Relaxed structures from a DFT study of Al(CH3CH(CH2)CH3)(iPr-amd) adsorbed on Al/Cu-terminated η2-CuAl(001) (axes b < c < a)

They can include metastable forms and reference structures, such as a clean host or a free molecule. Learned potentials proposed many of the starting structures, and made any amorphous part.

A slab (Al73C12Cu66H26N2), relaxed in rev-vdW-DF2 with the first 96 atoms held:
179
Lattice="12.7364 0 0 -3.9308 11.6078 0 0 0 30" pbc="T T F"
Al 2.988 1.012 6
Al 9.356 1.012 6
Cu 0.957 2.48 6.026
Cu 7.325 2.48 6.026
Al 1.677 4.881 6
Al 8.045 4.881 6
Cu -0.354 6.35 6.026
Cu 6.015 6.35 6.026
Al 0.367 8.75 6
Al 6.735 8.75 6
Cu -1.664 10.219 6.026
Cu 4.704 10.219 6.026
Al 0.236 0.08 6.053
Al 6.604 0.08 6.053
Al -1.074 3.949 6.053
Al 5.294 3.949 6.053
Al -2.385 7.819 6.053
Al 3.984 7.819 6.053
Cu 3.058 3.192 7.314
Cu 9.426 3.192 7.314
Cu 1.748 7.061 7.314
Cu 8.116 7.061 7.314
Cu 0.438 10.931 7.314
Cu 6.806 10.931 7.314
Cu 5.284 1.789 7.399
Cu 11.652 1.789 7.399
Cu 3.973 5.659 7.399
Cu 10.341 5.659 7.399
Cu 2.663 9.528 7.399
Cu 9.031 9.528 7.399
Al 0.909 2.464 8.638
Al 7.277 2.464 8.638
Al -0.401 6.334 8.638
Al 5.967 6.334 8.638
Al -1.711 10.203 8.638
Al 4.657 10.203 8.638
Al 3.487 1.181 8.86
Al 9.855 1.181 8.86
Al 2.177 5.05 8.86
Al 8.545 5.05 8.86
Al 0.866 8.919 8.86
Al 7.235 8.919 8.86
Al 4.754 3.767 9.083
Al 11.123 3.767 9.083
Al 3.444 7.636 9.083
Al 9.812 7.636 9.083
Al 2.134 11.505 9.083
Al 8.502 11.505 9.083
Cu 1.69 0.572 10.321
Cu 8.059 0.572 10.321
Cu 0.38 4.442 10.321
Cu 6.748 4.442 10.321
Cu -0.93 8.311 10.321
Cu 5.438 8.311 10.321
Cu 2.605 3.039 10.406
Cu 8.974 3.039 10.406
Cu 1.295 6.908 10.406
Cu 7.663 6.908 10.406
Cu -0.015 10.777 10.406
Cu 6.353 10.777 10.406
Al 3.986 1.35 11.72
Al 10.354 1.35 11.72
Al 0.37 2.282 11.668
Al 6.738 2.282 11.668
Cu 4.707 3.75 11.694
Cu 11.075 3.75 11.694
Al 2.676 5.219 11.72
Al 9.044 5.219 11.72
Al -0.941 6.151 11.668
Al 5.427 6.151 11.668
Cu 3.397 7.62 11.694
Cu 9.765 7.62 11.694
Al 1.366 9.088 11.72
Al 7.734 9.088 11.72
Al -2.251 10.02 11.668
Al 4.117 10.02 11.668
Cu 2.086 11.489 11.694
Cu 8.455 11.489 11.694
Cu 1.75 0.593 12.982
Cu 8.119 0.593 12.982
Cu 0.44 4.462 12.982
Cu 6.808 4.462 12.982
Cu -0.87 8.331 12.982
Cu 5.498 8.331 12.982
Cu 2.666 3.059 13.067
Cu 9.034 3.059 13.067
Cu 1.355 6.928 13.067
Cu 7.723 6.928 13.067
Cu 0.045 10.798 13.067
Cu 6.413 10.798 13.067
Al 4.659 3.734 14.305
Al 11.028 3.734 14.305
Al 3.349 7.604 14.305
Al 9.717 7.604 14.305
Al 2.039 11.473 14.305
Al 8.407 11.473 14.305
Al 0.823 2.424 14.503
Al 7.219 2.444 14.55
Al -1.774 10.173 14.538
Al -0.434 6.341 14.588
Al 5.913 6.313 14.554
Al 4.598 10.178 14.551
Al 3.416 1.161 14.779
Al 9.793 1.16 14.787
Al 2.12 4.997 14.787
Al 8.487 5.03 14.778
Al 0.802 8.928 14.759
Al 7.161 8.899 14.788
Cu 5.438 1.832 16.076
Cu 11.819 1.842 16.094
Cu -0.102 4.314 16.141
Cu 4.117 5.704 16.059
Cu 10.507 5.709 16.108
Cu 2.814 9.568 16.08
Cu 9.181 9.58 16.076
Cu 1.222 0.408 16.168
Cu 7.59 0.407 16.171
Cu 6.269 4.276 16.176
Cu -1.405 8.126 16.198
Cu 4.949 8.138 16.192
Al 10.338 3.491 17.117
Al 2.615 7.341 17.137
Al 8.996 7.363 17.092
Al 7.724 11.233 17.15
Al 1.377 2.632 17.217
Al 4.012 3.513 17.181
Al 1.372 11.228 17.154
Cu 3.339 1.128 17.295
Cu 9.693 1.119 17.311
Al 7.686 2.595 17.336
Cu 2.005 4.986 17.31
Cu 8.368 4.985 17.287
Al 6.364 6.464 17.341
Cu 0.696 8.837 17.264
Cu 7.056 8.861 17.309
Al -1.271 10.349 17.28
Al 5.06 10.338 17.337
Al -0.088 6.444 17.576
H -2.216 8.118 19.29
H 0.593 1.566 19.437
Al 1.455 5.034 19.614
H 4.418 5.682 19.588
N -0.262 6.218 19.654
H 9.769 5.707 19.784
H 0.288 8.196 19.81
H 2.973 7.686 20.006
C -0.948 5.111 20.18
N -0.142 4.085 20.31
C -1.788 8.181 20.303
H 11.227 2.482 20.361
C -0.403 7.535 20.369
H 4.68 8.028 20.363
C 0.49 1.723 20.523
H 9.922 4.098 20.533
C 10.333 5.117 20.52
H -1.694 9.251 20.547
C 4.128 5.927 20.632
C 3.814 7.424 20.675
C -0.559 2.779 20.844
H 1.476 2.006 20.925
H 0.201 0.757 20.961
C 2.894 5.081 20.988
H -2.498 7.74 21.015
H 3.198 4.016 21.065
H 6.216 6.195 21.227
H 5.598 4.538 21.454
C 5.332 5.605 21.523
H 10.17 5.561 21.516
H 3.53 7.735 21.696
C 0.08 7.436 21.816
H 1.112 7.069 21.874
H 2.523 5.354 21.995
H 0.044 8.431 22.285
C -0.762 2.886 22.36
H -0.562 6.765 22.41
H 11.207 3.626 22.624
H 5.108 5.831 22.579
H 11.665 1.913 22.765
H 0.182 3.18 22.845

A slab (Al73C12Cu66H26N2), relaxed in rev-vdW-DF2 with the first 96 atoms held:
179
Lattice="12.7364 0 0 -3.9308 11.6078 0 0 0 30" pbc="T T F"
Al 2.988 1.012 6
Al 9.356 1.012 6
Cu 0.957 2.48 6.026
Cu 7.325 2.48 6.026
Al 1.677 4.881 6
Al 8.045 4.881 6
Cu -0.354 6.35 6.026
Cu 6.015 6.35 6.026
Al 0.367 8.75 6
Al 6.735 8.75 6
Cu -1.664 10.219 6.026
Cu 4.704 10.219 6.026
Al 0.236 0.08 6.053
Al 6.604 0.08 6.053
Al -1.074 3.949 6.053
Al 5.294 3.949 6.053
Al -2.385 7.819 6.053
Al 3.984 7.819 6.053
Cu 3.058 3.192 7.314
Cu 9.426 3.192 7.314
Cu 1.748 7.061 7.314
Cu 8.116 7.061 7.314
Cu 0.438 10.931 7.314
Cu 6.806 10.931 7.314
Cu 5.284 1.789 7.399
Cu 11.652 1.789 7.399
Cu 3.973 5.659 7.399
Cu 10.341 5.659 7.399
Cu 2.663 9.528 7.399
Cu 9.031 9.528 7.399
Al 0.909 2.464 8.638
Al 7.277 2.464 8.638
Al -0.401 6.334 8.638
Al 5.967 6.334 8.638
Al -1.711 10.203 8.638
Al 4.657 10.203 8.638
Al 3.487 1.181 8.86
Al 9.855 1.181 8.86
Al 2.177 5.05 8.86
Al 8.545 5.05 8.86
Al 0.866 8.919 8.86
Al 7.235 8.919 8.86
Al 4.754 3.767 9.083
Al 11.123 3.767 9.083
Al 3.444 7.636 9.083
Al 9.812 7.636 9.083
Al 2.134 11.505 9.083
Al 8.502 11.505 9.083
Cu 1.69 0.572 10.321
Cu 8.059 0.572 10.321
Cu 0.38 4.442 10.321
Cu 6.748 4.442 10.321
Cu -0.93 8.311 10.321
Cu 5.438 8.311 10.321
Cu 2.605 3.039 10.406
Cu 8.974 3.039 10.406
Cu 1.295 6.908 10.406
Cu 7.663 6.908 10.406
Cu -0.015 10.777 10.406
Cu 6.353 10.777 10.406
Al 3.986 1.35 11.72
Al 10.354 1.35 11.72
Al 0.37 2.282 11.668
Al 6.738 2.282 11.668
Cu 4.707 3.75 11.694
Cu 11.075 3.75 11.694
Al 2.676 5.219 11.72
Al 9.044 5.219 11.72
Al -0.941 6.151 11.668
Al 5.427 6.151 11.668
Cu 3.397 7.62 11.694
Cu 9.765 7.62 11.694
Al 1.366 9.088 11.72
Al 7.734 9.088 11.72
Al -2.251 10.02 11.668
Al 4.117 10.02 11.668
Cu 2.086 11.489 11.694
Cu 8.455 11.489 11.694
Cu 1.75 0.593 12.982
Cu 8.119 0.593 12.982
Cu 0.44 4.462 12.982
Cu 6.808 4.462 12.982
Cu -0.87 8.331 12.982
Cu 5.498 8.331 12.982
Cu 2.666 3.059 13.067
Cu 9.034 3.059 13.067
Cu 1.355 6.928 13.067
Cu 7.723 6.928 13.067
Cu 0.045 10.798 13.067
Cu 6.413 10.798 13.067
Al 4.659 3.734 14.305
Al 11.028 3.734 14.305
Al 3.349 7.604 14.305
Al 9.717 7.604 14.305
Al 2.039 11.473 14.305
Al 8.407 11.473 14.305
Al 7.211 2.438 14.549
Al -1.767 10.181 14.542
Al 0.841 2.443 14.558
Al -0.471 6.308 14.552
Al 5.963 6.295 14.585
Al 4.63 10.235 14.588
Al 7.222 8.916 14.701
Al 3.417 1.158 14.781
Al 9.784 1.193 14.778
Al 2.112 5.038 14.761
Al 8.489 4.994 14.79
Al 0.812 8.889 14.76
Cu 4.111 5.753 16.045
Cu 5.031 8.175 15.973
Cu 9.197 9.578 16.044
Cu 5.437 1.84 16.081
Cu 11.791 1.829 16.102
Cu 10.472 5.712 16.099
Cu 2.833 9.534 16.053
Cu 1.206 0.409 16.196
Cu 7.583 0.362 16.221
Cu -0.103 4.292 16.192
Cu 6.246 4.318 16.208
Cu -1.393 8.137 16.174
Al 3.95 3.517 17.079
Al 10.297 3.491 17.134
Al 8.953 7.362 17.131
Al 1.359 11.218 17.099
Cu 7.069 8.868 17.171
Al 7.675 11.198 17.161
Cu 9.658 1.05 17.295
Cu 3.322 1.123 17.296
Al 1.33 2.631 17.328
Al 7.678 2.6 17.305
Cu 8.301 5.028 17.322
Cu 2.043 5.052 17.27
Al 0.115 6.51 17.293
Cu 0.765 8.837 17.27
Al -1.268 10.325 17.306
Al 3.01 7.481 17.532
Al 6.135 6.522 17.575
Al 4.892 10.149 17.594
H 5.232 4.169 19.174
C 4.079 7.822 19.313
N 5.391 6.994 19.381
H 9.735 8.306 19.389
N 4.608 9.302 19.4
Al 6.473 8.642 19.475
H 2.765 11.529 19.464
H 9.083 0.371 19.891
H 1.972 9.998 19.92
C 4.942 4.59 20.153
H 3.848 4.684 20.185
H 6.74 5.704 20.217
C 2.701 10.751 20.246
H 2.823 6.413 20.347
H 2.146 8.028 20.267
C 5.666 5.915 20.399
C 3.085 7.478 20.418
C -2.735 8.247 20.46
C 4.094 10.171 20.51
H -1.96 7.472 20.57
H -2.288 9.221 20.724
C 5.06 11.329 20.778
H 5.244 3.855 20.916
H 8.113 9.986 20.923
C 7.652 8.987 21.047
H 8.425 6.942 21.082
H 6.064 10.987 21.059
H 2.312 11.235 21.155
C 8.777 7.963 21.329
H 3.429 7.675 21.444
H 4.051 9.559 21.428
H 8.602 0.34 21.602
C 5.547 6.308 21.882
H 7.004 9.078 21.939
H 5.804 7.359 22.059
H 4.54 6.123 22.278
H 6.247 5.692 22.469
C 9.174 7.962 22.809
H 9.981 7.239 23.009
H 9.531 8.961 23.109
H 8.318 7.705 23.452

A slab (Al73C12Cu66H26N2), relaxed in rev-vdW-DF2 with the first 96 atoms held:
179
Lattice="12.7364 0 0 -3.9308 11.6078 0 0 0 30" pbc="T T F"
Al 2.988 1.012 6
Al 9.356 1.012 6
Cu 0.957 2.48 6.026
Cu 7.325 2.48 6.026
Al 1.677 4.881 6
Al 8.045 4.881 6
Cu -0.354 6.35 6.026
Cu 6.015 6.35 6.026
Al 0.367 8.75 6
Al 6.735 8.75 6
Cu -1.664 10.219 6.026
Cu 4.704 10.219 6.026
Al 0.236 0.08 6.053
Al 6.604 0.08 6.053
Al -1.074 3.949 6.053
Al 5.294 3.949 6.053
Al -2.385 7.819 6.053
Al 3.984 7.819 6.053
Cu 3.058 3.192 7.314
Cu 9.426 3.192 7.314
Cu 1.748 7.061 7.314
Cu 8.116 7.061 7.314
Cu 0.438 10.931 7.314
Cu 6.806 10.931 7.314
Cu 5.284 1.789 7.399
Cu 11.652 1.789 7.399
Cu 3.973 5.659 7.399
Cu 10.341 5.659 7.399
Cu 2.663 9.528 7.399
Cu 9.031 9.528 7.399
Al 0.909 2.464 8.638
Al 7.277 2.464 8.638
Al -0.401 6.334 8.638
Al 5.967 6.334 8.638
Al -1.711 10.203 8.638
Al 4.657 10.203 8.638
Al 3.487 1.181 8.86
Al 9.855 1.181 8.86
Al 2.177 5.05 8.86
Al 8.545 5.05 8.86
Al 0.866 8.919 8.86
Al 7.235 8.919 8.86
Al 4.754 3.767 9.083
Al 11.123 3.767 9.083
Al 3.444 7.636 9.083
Al 9.812 7.636 9.083
Al 2.134 11.505 9.083
Al 8.502 11.505 9.083
Cu 1.69 0.572 10.321
Cu 8.059 0.572 10.321
Cu 0.38 4.442 10.321
Cu 6.748 4.442 10.321
Cu -0.93 8.311 10.321
Cu 5.438 8.311 10.321
Cu 2.605 3.039 10.406
Cu 8.974 3.039 10.406
Cu 1.295 6.908 10.406
Cu 7.663 6.908 10.406
Cu -0.015 10.777 10.406
Cu 6.353 10.777 10.406
Al 3.986 1.35 11.72
Al 10.354 1.35 11.72
Al 0.37 2.282 11.668
Al 6.738 2.282 11.668
Cu 4.707 3.75 11.694
Cu 11.075 3.75 11.694
Al 2.676 5.219 11.72
Al 9.044 5.219 11.72
Al -0.941 6.151 11.668
Al 5.427 6.151 11.668
Cu 3.397 7.62 11.694
Cu 9.765 7.62 11.694
Al 1.366 9.088 11.72
Al 7.734 9.088 11.72
Al -2.251 10.02 11.668
Al 4.117 10.02 11.668
Cu 2.086 11.489 11.694
Cu 8.455 11.489 11.694
Cu 1.75 0.593 12.982
Cu 8.119 0.593 12.982
Cu 0.44 4.462 12.982
Cu 6.808 4.462 12.982
Cu -0.87 8.331 12.982
Cu 5.498 8.331 12.982
Cu 2.666 3.059 13.067
Cu 9.034 3.059 13.067
Cu 1.355 6.928 13.067
Cu 7.723 6.928 13.067
Cu 0.045 10.798 13.067
Cu 6.413 10.798 13.067
Al 4.659 3.734 14.305
Al 11.028 3.734 14.305
Al 3.349 7.604 14.305
Al 9.717 7.604 14.305
Al 2.039 11.473 14.305
Al 8.407 11.473 14.305
Al 7.208 2.439 14.55
Al 5.902 6.31 14.534
Al -1.786 10.177 14.537
Al 0.911 2.425 14.591
Al -0.425 6.365 14.582
Al 4.586 10.178 14.554
Al 2.16 5.044 14.717
Al 8.49 5.021 14.749
Al 3.436 1.125 14.777
Al 9.791 1.162 14.769
Al 0.795 8.938 14.776
Al 7.163 8.899 14.783
Cu 11.792 1.879 16.049
Cu -0.024 4.307 15.975
Cu 10.508 5.68 16.032
Cu 5.42 1.842 16.092
Cu 4.134 5.706 16.05
Cu 2.807 9.562 16.103
Cu 9.183 9.585 16.079
Cu 7.584 0.422 16.195
Cu 1.188 0.451 16.216
Cu 6.283 4.268 16.175
Cu -1.401 8.106 16.206
Cu 4.955 8.145 16.203
Al 3.904 3.492 17.142
Al 9.048 7.357 17.104
Al 1.321 11.229 17.136
Al 7.734 11.266 17.139
Cu 2.004 4.974 17.203
Al 2.617 7.317 17.175
Cu 3.255 1.163 17.291
Cu 9.735 1.179 17.284
Al 7.807 2.646 17.282
Cu 8.442 4.978 17.251
Al 6.426 6.464 17.28
Cu 0.676 8.787 17.292
Cu 7.078 8.869 17.299
Al -1.293 10.338 17.273
Al 5.091 10.371 17.321
Al 10.676 3.632 17.483
Al 1.025 2.634 17.621
Al -0.162 6.296 17.585
C -1.044 4.014 19.279
H 1.058 0.427 19.425
N 0.237 3.128 19.43
N -0.486 5.468 19.385
H -2.279 7.738 19.443
Al 1.363 4.748 19.505
H 4.805 5.064 19.461
H 9.613 6.239 19.917
H 0.084 8.145 19.886
H 9.703 4.29 20.073
H 3.263 6.948 20.084
H 2.268 1.438 20.249
H 10.281 2.646 20.178
H 5.676 6.449 20.175
C 10.372 6.967 20.231
C 1.25 1.019 20.331
C 10.597 3.693 20.3
C 4.939 5.654 20.383
H 11.958 1.619 20.498
C 0.207 2.113 20.536
C -0.989 6.345 20.494
C 0.001 7.481 20.764
C 3.611 6.235 20.865
H 1.005 7.116 21.012
H 5.37 4.985 21.146
C 2.565 5.111 21.052
H 10.006 7.473 21.139
H 1.237 0.333 21.192
H 3.092 4.171 21.302
H 10.844 3.848 21.361
H -1.052 5.73 21.41
H -0.357 8.091 21.608
C 0.411 2.711 21.94
H 1.925 5.322 21.928
H 4.563 7.848 21.995
H 1.481 2.854 22.146
H -0.085 3.679 22.077
C 3.823 7.046 22.148
H 2.885 7.512 22.489
H 0.014 2.019 22.699
H 4.187 6.394 22.957

A slab (Al73C12Cu66H26N2), relaxed in rev-vdW-DF2 with the first 96 atoms held:
179
Lattice="12.7364 0 0 -3.9308 11.6078 0 0 0 30" pbc="T T F"
Al 2.988 1.012 6
Al 9.356 1.012 6
Cu 0.957 2.48 6.026
Cu 7.325 2.48 6.026
Al 1.677 4.881 6
Al 8.045 4.881 6
Cu -0.354 6.35 6.026
Cu 6.015 6.35 6.026
Al 0.367 8.75 6
Al 6.735 8.75 6
Cu -1.664 10.219 6.026
Cu 4.704 10.219 6.026
Al 0.236 0.08 6.053
Al 6.604 0.08 6.053
Al -1.074 3.949 6.053
Al 5.294 3.949 6.053
Al -2.385 7.819 6.053
Al 3.984 7.819 6.053
Cu 3.058 3.192 7.314
Cu 9.426 3.192 7.314
Cu 1.748 7.061 7.314
Cu 8.116 7.061 7.314
Cu 0.438 10.931 7.314
Cu 6.806 10.931 7.314
Cu 5.284 1.789 7.399
Cu 11.652 1.789 7.399
Cu 3.973 5.659 7.399
Cu 10.341 5.659 7.399
Cu 2.663 9.528 7.399
Cu 9.031 9.528 7.399
Al 0.909 2.464 8.638
Al 7.277 2.464 8.638
Al -0.401 6.334 8.638
Al 5.967 6.334 8.638
Al -1.711 10.203 8.638
Al 4.657 10.203 8.638
Al 3.487 1.181 8.86
Al 9.855 1.181 8.86
Al 2.177 5.05 8.86
Al 8.545 5.05 8.86
Al 0.866 8.919 8.86
Al 7.235 8.919 8.86
Al 4.754 3.767 9.083
Al 11.123 3.767 9.083
Al 3.444 7.636 9.083
Al 9.812 7.636 9.083
Al 2.134 11.505 9.083
Al 8.502 11.505 9.083
Cu 1.69 0.572 10.321
Cu 8.059 0.572 10.321
Cu 0.38 4.442 10.321
Cu 6.748 4.442 10.321
Cu -0.93 8.311 10.321
Cu 5.438 8.311 10.321
Cu 2.605 3.039 10.406
Cu 8.974 3.039 10.406
Cu 1.295 6.908 10.406
Cu 7.663 6.908 10.406
Cu -0.015 10.777 10.406
Cu 6.353 10.777 10.406
Al 3.986 1.35 11.72
Al 10.354 1.35 11.72
Al 0.37 2.282 11.668
Al 6.738 2.282 11.668
Cu 4.707 3.75 11.694
Cu 11.075 3.75 11.694
Al 2.676 5.219 11.72
Al 9.044 5.219 11.72
Al -0.941 6.151 11.668
Al 5.427 6.151 11.668
Cu 3.397 7.62 11.694
Cu 9.765 7.62 11.694
Al 1.366 9.088 11.72
Al 7.734 9.088 11.72
Al -2.251 10.02 11.668
Al 4.117 10.02 11.668
Cu 2.086 11.489 11.694
Cu 8.455 11.489 11.694
Cu 1.75 0.593 12.982
Cu 8.119 0.593 12.982
Cu 0.44 4.462 12.982
Cu 6.808 4.462 12.982
Cu -0.87 8.331 12.982
Cu 5.498 8.331 12.982
Cu 2.666 3.059 13.067
Cu 9.034 3.059 13.067
Cu 1.355 6.928 13.067
Cu 7.723 6.928 13.067
Cu 0.045 10.798 13.067
Cu 6.413 10.798 13.067
Al 4.659 3.734 14.305
Al 11.028 3.734 14.305
Al 3.349 7.604 14.305
Al 9.717 7.604 14.305
Al 2.039 11.473 14.305
Al 8.407 11.473 14.305
Al 0.849 2.442 14.548
Al 7.219 2.437 14.545
Al -0.461 6.314 14.548
Al 5.872 6.294 14.494
Al -1.766 10.181 14.558
Al 4.631 10.2 14.597
Al 3.412 1.165 14.783
Al 9.788 1.192 14.762
Al 2.115 5.031 14.782
Al 8.474 5.034 14.776
Al 0.812 8.896 14.78
Al 7.173 8.858 14.796
Cu 5.428 1.845 16.076
Cu 11.8 1.843 16.076
Cu 4.137 5.712 16.089
Cu 10.49 5.712 16.077
Cu 2.836 9.584 16.124
Cu 9.172 9.574 16.068
Cu 1.196 0.404 16.183
Cu 7.584 0.398 16.19
Cu -0.09 4.283 16.165
Cu 6.28 4.271 16.163
Cu -1.412 8.145 16.177
Cu 4.948 8.179 16.177
Al 2.658 7.359 17.134
Al 1.294 11.229 17.056
Al 7.638 11.216 17.08
Al 3.983 3.501 17.164
Al 10.363 3.506 17.156
Al 6.447 6.481 17.195
Al 9.072 7.391 17.214
Cu 3.299 1.128 17.301
Cu 9.679 1.131 17.274
Al 1.31 2.603 17.33
Al 7.701 2.611 17.308
Cu 2.013 4.986 17.299
Cu 8.399 4.996 17.293
Al 0.007 6.464 17.333
Cu 0.689 8.849 17.287
Cu 7.07 8.852 17.324
Al -1.316 10.333 17.34
Al 4.989 10.365 17.584
H 6.662 0.18 19.177
Al 6.093 8.495 19.473
H 2.833 9.205 19.48
H -3.586 10.704 19.528
H 5.567 5.959 19.551
N 4.724 10.016 19.655
H 12.159 0.554 19.98
H 8.977 1.103 20.139
H 1.437 10.992 20.119
C 2.513 11.223 20.1
C 3.315 9.921 20.17
C 5.459 6.781 20.291
H 4.361 6.882 20.396
C 8.792 11.305 20.38
C 5.652 10.696 20.462
N 6.723 9.962 20.646
H 7.451 4.862 20.703
H 0.869 0.085 20.911
H 6.65 0.286 20.947
H 8.139 6.483 20.862
H 9.072 8.623 20.939
C 9.378 0.484 20.957
H 10.311 0.933 21.314
C 7.946 10.436 21.312
C 7.494 5.745 21.363
H 5.102 4.343 21.569
C 6.081 6.284 21.609
C 3.266 9.346 21.586
H 3.815 8.399 21.669
H 8.649 0.501 21.782
C 8.741 9.229 21.798
H 2.219 9.159 21.867
H 7.641 11.034 22.191
C 5.21 5.2 22.255
H 7.983 5.446 22.304
H 6.148 7.13 22.322
H -3.1 9.559 22.342
H 3.685 10.052 22.321
H 4.2 5.577 22.477
H 8.142 8.593 22.465
H 5.652 4.83 23.194
